Computed values

Q: What does ωB97M-V/SMD//B3LYP-D4 give for aqueous H2O2/F⁻ oxidation of the Ge-Si bond in a Ge(OH)3-SiH3 cluster representing SiGe (1 mol dm⁻³ preassociated etchant, 3 further water molecules treated explicitly, oxidation in more than one elementary step) (remark: this method missed its lab check; B3LYP-D4 and ωB97M-V disagree, so the saddle may be misplaced; ωB97M-V's barriers for Ge and SiGe are far above those from measured etch rates)?
A: The gas-phase electronic part of the Gibbs energy barrier at 25 °C is 127.8 kJ/mol, the continuum solvation part of the Gibbs energy barrier at 25 °C is -23.7 kJ/mol, the zero-point part of the Gibbs energy barrier at 25 °C is -13.3 kJ/mol, the thermal enthalpy part of the Gibbs energy barrier at 25 °C is 2.1 kJ/mol and the entropic (-TΔS) part of the Gibbs energy barrier at 25 °C is -3.5 kJ/mol.

Task: estimate the rev-vdW-DF2 result for ZrCp(NMe2)3 adsorbed on bare TiN(111), ending in Ti (adsorbed without dissociation, 0.68/nm²) (remark: the same calculation in r2SCAN+rVV10 missed its lab check; may include a change of the slab's magnetic state; at best metastable, as a reacted form is lower in r2SCAN+rVV10).
Answer: adsorption energy (negative if bound) -3.42 eV

Q: What does DFT-r2SCAN give for the complex formed by an Al-on-Y substitution and an Al-on-Y substitution (AlY–AlY) in bixbyite yttrium sesquioxide (lowest formation energy configuration for each q) (remark: not checked against measurements)?
A: The relaxation volume (charge -1, Fermi level at the valence band top) is -22.6 Å³ and the relaxation volume (charge -1, Fermi level at the conduction band bottom) is -27.0 Å³.

Task: estimate the r2SCAN+rVV10 result for a shorted parallel-plate capacitor made of (0001)-oriented WZ Al0.86B0.14N and (111)-oriented, nitrogen-terminated VN electrodes (film 8 cation layers thick, zigzag-chain ordering of the rarer cation, NaCl-type VN coherently strained to the film, monodomain, layers numbered from the interface at the tail of P) (remark: not checked against measurements; an electrode reconstructed; an interface reacted).
Answer: density of states at the Fermi level in cation plane 7 0.00098 per eV per cation and density of states at the Fermi level in cation plane 8 0.0050 per eV per cation

Q: What does rev-vdW-DF2 give for the band of the symmetric Hf-O stretch of OH bonded to Hf (mixed with the bend of OH bonded to Hf; antisymmetric Al-O stretch of OH bonded to two Al; one mode per cell) at the reacting site after the step O-H* + O-Hf(OH)3* → (O)2Hf(OH)2* + H2O (earlier: HfCl4 binds at O-H and loses Cl as HCl, then H2O replaces the grafted group's Cl with OH, releasing HCl (three times)) on hydroxylated α-Al2O3(0001), with 15.3 bridging OH per nm² (1.4 nm² cell) (remark: the product may have lower forms)?
A: The mean length of the stretching bonds is 2.009 Å.

Task: estimate the DFT-HSE06 result for the complex formed by an In-on-Sn substitution and an In-on-Sn substitution (InSn–InSn) in rutile tin(IV) oxide (#136) (charge -1, spin 1/2, about Cs symmetry, nucleus: In with 6 O at 2.09 to 2.25 Å, part of the defect, 2.25 Å from the atom with the most spin) (remark: the isotropic part lacks core polarization).
Answer: isotropic ¹¹⁵In hyperfine coupling a -55.3 MHz and axial ¹¹⁵In hyperfine coupling b (A∥ = a + 2b) -1.87 MHz

Task: estimate the r2SCAN+rVV10 result for the etch step (*O)3Si(OH) + HF(g) + HF(g) → (*O)2SiF(OH) + *OH + HF(g) (HF breaking the Si-O back bond, with a second HF as the proton's relay) on amorphous SiO2 slab with an areal density of 4.1 OH per nm² (at one SiO₄ unit with initial-state Si–O distances of 1.60, 1.63, 1.64 and 1.64 Å, lateral cell area 1.45 nm²) (remark: not checked against measurements; one patch of a glass that a learned potential made; one site of one small amorphous model; the surface is metastable, as it has a lower form).
Answer: co-adsorption energy of both molecules before reaction (negative if bound) -1.30 eV

Task: estimate the rev-vdW-DF2 result for CH2CCHC(CH)O adsorbed on the Al/Ru termination of RuAl(110).
Answer: shortest bond from adsorbate C to surface Ru 2.05 Å, shortest bond from adsorbate C to surface Al 2.01 Å, shortest bond from adsorbate O to surface Al 1.83 Å, longest C-C bond length within the adsorbate 1.46 Å and C-O bond length within the adsorbate 1.35 Å

Q: What does harmonic transition-state theory on RPBE//rev-vdW-DF2 give for the reaction SiH3CH3* → CH3* + SiH3* on Si-terminated C54-TiSi2(111) precovered with 10.3 Cl per nm² (1.36 nm² cell) (remark: the surface itself rearranges; the layer rearranges into a lower form than its reference; the layer has a lower arrangement that the search missed; the barrier may be too high, as the path starts above the reactants' lowest state; counts from the reactant's rearranged layer; the top may be too high, as its layer is in a higher form than the reactant's; may include a further rebuilding of the surface; the reactant is unbound in this method, so this means little)?
A: The log10 of the forward rate constant in s⁻¹ (200 °C) is -32.6, the log10 of the forward rate constant in s⁻¹ (300 °C) is -25.1 and the log10 of the forward rate constant in s⁻¹ (400 °C) is -19.8.

Task: estimate the DFT-HSE06 result for Ba on Hf's site next to interstitial H in monoclinic HfO2 (P21/c) (net spin 0 μB at charge +1 and 1 μB at charge 0) (remark: one charge is never the lowest (negative U); such energies were too low in their lab check).
Answer: vertical emission energy if radiative (electron capture at charge +1) 0.23 eV

Q: What does rev-vdW-DF2//r2SCAN+rVV10 give for the ligand transfer F* + HI → I* + HF, which hands I to a top Al atom (originally bonded to 5 F) on α-AlF3(11-20) (1.39 nm² cell) (remark: not checked against measurements)?
A: The adsorption energy before reaction (negative if bound) is -0.50 eV, the reaction energy (from the separated reactants to the separated products) is 0.38 eV, the reaction energy (from the separated reactants to the adsorbed products, before desorption) is -0.53 eV and the desorption energy of the gaseous product is 0.91 eV.

Q: What does PBEsol at r2SCAN's lattice give for the complex formed by a vacancy on the N sublattice and a Be-on-Ga substitution (VN–BeGa) in wurtzite gallium mononitride (#186) (charge +2, Cs symmetry, local vibrational mode: the highest of 5)?
A: The harmonic wavenumber is 802 cm-1.

Task: estimate the LC-ωPBE-D3(BJ)/SMD//B3LYP-D4 result for aq. Br2 oxidation of In(OH)2(H2O)-PH2 (In-P bond, InP cluster model) (3 additional explicit waters, etchant concentration 1 mol L⁻¹, via a stepwise oxidation mechanism, not the lowest route located) (remark: this method missed its lab check; rough, as a constrained structure stands in for a saddle; the metal has fewer neighbors than in many solids, so may react far more easily than its film; the metal may hold too few waters; ωB97M-V's barriers on metals are below measured ones).
Answer: Gibbs energy barrier at 25 °C (largest rise from the reactants or any minimum reached first) 7.3 kJ/mol

Task: estimate the r2SCAN on HSE06 geometries result for a Te-on-O substitution (TeO) in monoclinic zirconium(IV) oxide (charge +1, spin 1/2, on the O site with 3 Zr at a mean 2.09 Å, about C1 symmetry, nucleus: O with 3 Zr at 2.11 to 2.37 Å and 1 Te at 2.40 Å, 2.4 Å from the atom with the most spin) (remark: this charge is never the stable one; in a test radical the isotropic part was over 25% off the all-electron value).
Answer: isotropic ¹⁷O hyperfine coupling a -64.0 MHz and axial ¹⁷O hyperfine coupling b (A∥ = a + 2b) -25.0 MHz

Task: estimate the DFT-HSE06 result for an In vacancy near the interface of Al2O3 on In-terminated InP(001) (InP side of interface 1 (upper cation-terminated (001) face, against Al2O3), 1.2 Å deep, coordinated by 2 O + 2 P) (remark: one site in one model; a metastable level; the defect moves or rebonds away from this site; this method missed its lab check; includes rebonding).
Answer: vertical level above valence band of InP (charge 0 to -1) 1.80 eV, relaxation energy after the vertical transition (charge 0 to -1) 0.70 eV and mass-weighted displacement ΔQ between the charge states (0/-1) 22.6 amu^½ Å

Task: estimate the r2SCAN on r2SCAN+rVV10 geometries result for the reaction Hf-O + H2S → Hf-SH + H-O of one molecule with one Hf-O bond in amorphous HfSiO4 (at one 2.02 Å bond picked as typical, with the attacked Hf bonded to 6 O, and the leaving O to 3 Hf at angles of 113° and 147° to the bond) (remark: barely checked against measurements; a learned potential made the glass; other bonds change too; probably about 0.2 eV too low, to judge by coupled cluster on molecules; the search is unsure in glasses with a metal; the attacked bond doesn't fully break; includes a lasting rearrangement of the glass).
Answer: transition-state energy (relative to the free gas and the empty glass) 1.85 eV

Task: estimate the transition-state theory on r2SCAN+rVV10 result for one Se atom on free-standing graphene with a 21.8° tilt boundary of pentagons and heptagons (remark: not checked against measurements; bonds of the sheet break open; the atom probably desorbs more easily than it passes; rough, by a factor of ten or more; no tunnelling).
Answer: log10 of the rate of crossing the barrier through the sheet in s⁻¹ (from where it lands, 25 °C) -106.0, log10 of the prefactor for crossing the barrier through the sheet in s⁻¹ (from where it lands, 25 °C) 11.7, log10 of the rate of crossing the barrier through the sheet in s⁻¹ (from where it lands, 400 °C) -40.4 and log10 of the prefactor for crossing the barrier through the sheet in s⁻¹ (from where it lands, 400 °C) 11.8

Q: What does harmonic transition-state theory on RPBE//rev-vdW-DF2 give for CHCHCHCHCHCHO* dissociation to CHCHCCHCHCHO* + H* at the (100) surface of rhodium?
A: The log10 of the forward rate constant in s⁻¹ (200 °C) is 6.7, the log10 of the forward rate constant in s⁻¹ (300 °C) is 7.8, the log10 of the forward rate constant in s⁻¹ (400 °C) is 8.6 and the log10 of the backward rate constant in s⁻¹ (300 °C, per site at unit coverages) is 7.2.

Q: What does HSE06 on r2SCAN geometries give for a Ga atom (neighbours O at 1.81, 1.82, 1.89 and 1.94 Å; nearest metal Zn at 2.86 Å; 3.39 Å from the defect) at an O vacancy holding one H (charge 0; as H on metal; the missing O was bonded to 2 Ga and 1 Zn; nearest metals Zn at 1.6 Å, Ga at 2.0 Å, Ga at 2.6 Å, Ga at 3.2 Å and Zn at 3.2 Å) in amorphous gallium zinc oxide with an atomic Ga:Zn ratio of 1:2 (remark: a learned potential made the glass; it may ionize in a larger cell; this form is never the stable one in HSE06)?
A: The net s spin on the atom (in its PAW sphere) is 0.003 electrons, the net p spin on the atom (in its PAW sphere) is 0.004 electrons and the net d spin on the atom (in its PAW sphere) is 0.001 electrons.

Q: What does DFT-r2SCAN give for boron monoarsenide (#216) ((111)[11-2] shear at a constant hydrostatic pressure of 8 GPa, other stress components relaxed, stress and strain relative to the hydrostatic state)?
A: The strain normal to the plane (at 21% shear strain) is 0.7 %, the strain normal to the plane (at 24.5% shear strain) is 0.8 %, the strain normal to the plane (at 28% shear strain) is 0.8 %, the strain normal to the plane (at 31.5% shear strain) is 0.8 %, the strain normal to the plane (at 35% shear strain) is 0.7 % and the strain normal to the plane (at 38.5% shear strain) is 0.6 %.

Task: estimate the harmonic transition-state theory on optB88-vdW//rev-vdW-DF2 result for HI* dissociation to H* + I* on I-precovered (6.9 nm⁻²) Si-terminated NiSi2(111) (1.15 nm² surface supercell) (remark: the same calculation in rev-vdW-DF2 missed its lab check on clean surfaces' barriers; an adsorbed state may be short-lived).
Answer: log10 of the forward rate constant in s⁻¹ (200 °C) 7.2, log10 of the forward rate constant in s⁻¹ (300 °C) 8.1 and log10 of the forward rate constant in s⁻¹ (400 °C) 8.7

Task: estimate the r2SCAN on r2SCAN+rVV10 geometries result for the reaction Sr-O + H2 → Sr-H + H-O of one molecule with one Sr-O bond in SrTiO3 with an amorphous structure (for one 2.54 Å bond chosen for a low-energy transition state, attacked Sr bonded to 7 O, leaving O bonded to 1 Ti and 3 Sr at 100°, 104° and 146° to that bond) (remark: not checked against measurements; a learned potential made the glass; other bonds change too; the search is unsure in glasses with a metal).
Answer: energy of the molecule beside the bond before it reacts (relative to the free gas and the empty glass) 0.14 eV

Task: estimate the DD-PBE0 result for interstitial F in amorphous In-Ga-Zn oxide (In:Ga:Zn = 2:2:1) (mean over sites) (remark: a learned potential made the glass; not checked against measurements; a lower hop is often missed; one hop doesn't show how mobile it is).
Answer: lowest single-hop barrier (charge -1, F moves to another place) 0.85 eV

Task: estimate the LAK on r2SCAN geometries result for an In atom (bonded to 6 O; 3.68 Å from the defect) at an O vacancy (charge 0; the missing O was bonded to 1 In, 1 Ga and 2 Zn; nearest metals Ga at 1.6 Å, In at 1.6 Å, Zn at 2.7 Å, Zn at 2.9 Å and Ga at 3.1 Å) in amorphous In-Ga-Zn-O (In:Ga:Zn = 1:1:2) (remark: such values missed their lab check, which had only other elements; a learned potential made the glass).
Answer: quadrupole coupling C_Q of ¹¹⁵In -170 MHz